Computed values

Zr4AuGa (space group P4/mcc) by r2SCAN meta-GGA => interband ε2 (3 eV) 11, interband ε2 (5 eV) 7.8
Sc3Rh2Ga3Ge (space group P-62m) by r2SCAN meta-GGA => interband ε2 (3 eV) 16, interband ε2 (5 eV) 8.2